First-principles data

| Formula | Case | Method | Remark | Areal density of contacts from the film's O to the electrode's W [per nm²] | Shortest length of contacts from the film's O to the electrode's W [Å] | Mean length of contacts from the film's O to the electrode's W [Å] | Areal density of contacts from the film's Zr to the electrode's W [per nm²] | Shortest length of contacts from the film's Zr to the electrode's W [Å] | Mean length of contacts from the film's Zr to the electrode's W [Å] |
|---|---|---|---|---|---|---|---|---|---|
| a shorted capacitor of polar (Pca21) Hf0.5Zr0.5O2 (001) between W(110) electrodes | 8 cation planes thick, ordered alloy, bcc W strained to fit the film, abrupt single-domain model, polarization counted from cubic fluorite, with Ti in place of the metal of the electrode's first plane at its top interface, polarized toward the top interface, at the interface that the polarization points away from | r2SCAN+rVV10 | not checked against measurements | 18.9 | 2.08 | 2.19 | 13.9 | 2.91 | 3.37 |